## InPO$_{4}$ (space group Pmn2$_{1}$)
r2SCAN results
heat of formation: -2.23 eV/atom

## MgBe$_{2}$P$_{2}$O$_{8}$ (space group P$\bar{3}$1c)
r2SCAN results
heat of formation: -2.78 eV/atom

## PbInHf$_{3}$B$_{4}$ (space group P3m1)
r2SCAN results
heat of formation: -0.73 eV/atom

## LaCeAl2O6 (space group R32)
r2SCAN+U results
heat of formation: -3.70 eV/atom

## ordered TiGe$_{1.5}$Si$_{0.5}$ (space group C222$_{1}$)
r2SCAN results
heat of formation: -0.41 eV/atom

## rhombohedral AlNdO$_{3}$
r2SCAN+U results
heat of formation: -3.67 eV/atom
measured: formation enthalpy -1794.1 kJ/mol (perovskite, 298 K)

## ScMg2 (space group P-3m1)
r2SCAN results
heat of formation: 0.00 eV/atom

## TlSbTeO$_{6}$ (space group P$\bar{3}$1c)
r2SCAN results
heat of formation: -1.23 eV/atom

## La2GaN2 (space group P21/m)
r2SCAN results
heat of formation: -1.27 eV/atom

## Be$_{5}$Zn$_{2}$Hg$_{3}$Te$_{10}$ (space group I$\bar{4}$2d)
r2SCAN results
heat of formation: -0.39 eV/atom

## TaTi$_{2}$P$_{6}$SeO$_{24}$ (space group R3)
r2SCANh results
heat of formation: -2.43 eV/atom

## Sc$_{8}$Ca$_{2}$N$_{9}$ (space group R$\bar{3}$m)
r2SCAN results
heat of formation: -1.94 eV/atom

## Ni$_{7}$La$_{2}$Ca$_{3}$ (space group P$\bar{3}$m1)
r2SCAN+rVV10 results
heat of formation: -0.16 eV/atom

## Zr$_{3}$C$_{2}$As$_{2}$ (space group R$\bar{3}$m)
r2SCAN results
heat of formation: -0.79 eV/atom

## Li2MgSiTe3Se (space group Pna21)
r2SCAN results
heat of formation: -0.83 eV/atom

## TlNb$_{8}$Hf$_{4}$Si$_{12}$Sb$_{8}$Te$_{4}$ (space group Cm)
r2SCAN+rVV10 results
heat of formation: -0.57 eV/atom

## YGe (space group I41/amd)
r2SCAN results
heat of formation: -0.95 eV/atom

## Hf$_{3}$Sr$_{2}$N$_{5}$ (space group P2$_{1}$/m)
r2SCAN results
heat of formation: -1.64 eV/atom

## SnMgK$_{2}$ (space group P2$_{1}$/m)
r2SCAN results
heat of formation: -0.25 eV/atom

## In$_{3}$Sc$_{5}$Mg$_{4}$S$_{16}$ (space group P2)
r2SCAN+rVV10 results
heat of formation: -1.68 eV/atom

## WTi$_{7}$Hf$_{3}$MnO$_{24}$ (space group P1)
r2SCAN results
heat of formation: -3.24 eV/atom

## IrRuTe$_{4}$ (space group P2$_{1}$/c)
r2SCAN results
heat of formation: -0.32 eV/atom

## In$_{2}$Mg$_{4}$N (space group Cmmm)
r2SCAN results
heat of formation: -0.39 eV/atom

## MgPTe$_{3}$ (space group R$\bar{3}$)
r2SCAN+rVV10 results
heat of formation: -0.38 eV/atom

## Li13MgScZr6N14 (space group P3)
r2SCAN results
heat of formation: -1.30 eV/atom

## LiCl·H2O (space group Cmcm)
r2SCAN+rVV10 results
heat of formation: -1.47 eV/atom
measured: LiCl(H2O)1 (phase not stated): formation enthalpy -170.31 kcal/mol (298 K)

## K$_{2}$TiO$_{4}$ (space group Pbcn)
HSE06 results
heat of formation: -2.12 eV/atom

## tetragonal As$_{2}$O$_{5}$
r2SCAN+rVV10 results
heat of formation: -1.26 eV/atom
measured: As2O5 (P212121): formation enthalpy -924.9 kJ/mol

## InScCs$_{2}$F$_{6}$ (space group Fm$\bar{3}$m)
r2SCAN results
heat of formation: -3.30 eV/atom

## Si$_{2}$C$_{2}$H (space group P3m1)
r2SCAN+rVV10 results
heat of formation: -0.26 eV/atom

## VO$_{2}$F (space group P2$_{1}$2$_{1}$2$_{1}$)
r2SCAN+rVV10 results
heat of formation: -2.61 eV/atom

## AlB2-type NbB$_{2}$
r2SCAN results
heat of formation: -0.75 eV/atom
measured: formation enthalpy -60 kcal/mol (298 K)